| crystal | symmetry | system | functional | remark | result |
|---|---|---|---|---|---|
| Li3Cu(C6H4O3N)4·4H2O | P1, triclinic | - | r²SCAN+D4 | - | atomic volume 9.7 Å³ per atom |
| Zn3Ge5Re4O6N10 | R3m | (10-17) surface | r²SCAN | may be polar | E_surf 1.54 J/m2 |
| LaOBr | I4/mmm, tetragonal | (001) facet | r²SCAN | - | E_surf 0.01 J/m2 |
| KTi2S4 | P2_1/m, monoclinic | - | r²SCAN | - | density 2.70 g/cc; ΔE vs. competing phases -21 meV per atom; atomisation energy per atom 4.80 eV/atom; density of states at the Fermi energy 0.36 per eV per atom |
| La2Sn3Bi5 | Cmmm | - | r²SCAN | - | atomic volume 30.7 Å³ per atom |
| YAsS | Cmce, orthorhombic | - | r²SCAN | - | density 5.21 g/cc; ΔE vs. competing phases 9 meV per atom; atomisation energy per atom 5.11 eV/atom; density of states at the Fermi energy 0.00 per eV per atom |
| SrZn11 | I4_1/amd, tetragonal | - | r²SCAN+rVV10 | - | modulus of rigidity 62 GPa; Young's modulus 150 GPa |
| Be4TeSe3 | Pmn2_1, orthorhombic | - | a search for surface states (r²SCAN) | may differ on a face or cut of like energy | calculated part of the energy gap E_g taken up by surface states 0.28 eV; calculated in-gap extent of occupied surface states above the bulk VBM 0.00 eV; calculated extent of unoccupied surface states into the band gap 0.28 eV |
| Sc3HfOs8 | P3m1, trigonal | - | r²SCAN | - | atomic volume 16.5 Å³ per atom |
| Sc2W3O12 | R-3c, rhombohedral | (01-12) facet | r²SCAN | - | E_vac − E_VBM 8.57 eV |
| TiV4O12 | P2_13, cubic | - | r²SCAN | - | modulus of rigidity 31 GPa; Young's modulus 80 GPa |
| RhSnSb | F-43m, cubic | (111) facet | r²SCAN | - | E_surf 0.56 J/m2 |